| Compound | Space group | System | Theory | Remark | Result | measured |
|---|---|---|---|---|---|---|
| Ti2GaC MAX phase | P63/mmc, No. 194 | +1.2% uniaxial strain along [0001] | MS-PBEl | - | volume 13.8 Å³ per atom | - |
| orthorhombic MgTa2S4 | Imm2, No. 44 | - | hybrid DFT (HSE06) | - | volume 18.1 Å³ per atom | - |
| orthorhombic C2N2S2Se | Pnma, No. 62 | at 1 GPa | HSE06+D3(BJ) | - | calculated band gap 3.08 eV | - |
| Sc3Fe2Co6Ni | R-3m | - | DFT-PBEsol | - | volume 12.7 Å³ per atom | - |
| Ag4Mg5Ga | P4/mmm | - | SCAN+rVV10 | doubtful: it relaxed to a cell whose proportions differ from the given one's by over 8% | formation energy -0.26 eV per atom | - |
| pyrite-type nickel fluoride | - | spins parallel | hybrid DFT (HSE06) | - | calculated band gap 5.81 eV | NiF2 (P42/mnm): band gap = 9.0 eV |
| tetragonal CsRb2CoO4 | I-4m2, No. 119 | - | SCAN+rVV10 | doubtful: it includes the strain energy of another functional's geometry | formation energy -1.40 eV per atom | - |
| monoclinic ordered MoS0.5Se1.5 | Cm, No. 8 | - | rev-vdW-DF2 | - | formation energy -0.64 eV per atom | - |
| hexagonal VAg3 | P63/mmc, No. 194 | - | DFT-PBEsol | - | density of states within about 0.2 eV of the Fermi level 0.990 states/eV per atom; largest spin moment on one atom 2.498 μB | - |
| tetragonal BaLaCoRuO6 | I-4, No. 82 | - | DFT-PBEsol | - | formation energy -2.09 eV per atom | - |
| La4CoAg2 | C2/m | at 8 GPa | vdW-DF3-opt2 | doubtful: the average over energy may be far from the value at the Fermi level itself, and can even change the other way | density of states within about 0.2 eV of the Fermi level 0.895 states/eV per atom | - |
| Ag2ZnAl2S5 | Cm | - | hybrid DFT (HSE06) | - | calculated band gap 2.35 eV | - |
| triclinic C4H20B4Cl2N2O6 | P-1, No. 2 | at 2 GPa | HSE06+D3 | - | lattice constant a 4.848 Å; lattice constant b 8.528 Å; lattice constant c 8.810 Å; density 1.600 g/cm³; mean distance to the nearest neighbour 1.149 Å; shortest distance from Cl to its first shell of neighbours 2.034 Å | - |
| rhombohedral Sn3Cu2AgS8 | R-3m, No. 166 | - | DFT (r2SCAN) | - | density of states within about 0.4 eV of the Fermi level 0.330 states/eV per atom | - |
| orthorhombic IrNi6AgAl8 | Cmmm, No. 65 | - | PET-OMat-S (machine-learned potential) | without LO-TO splitting | highest zone-center phonon frequency 365 cm⁻¹ | - |
| rhombohedral ordered AlP0.125As0.625Sb0.25 | R3m, No. 160 | - | DFT-PBEsol | - | lowest optical phonon at the zone centre (negative if imaginary) 32.18 cm⁻¹ | - |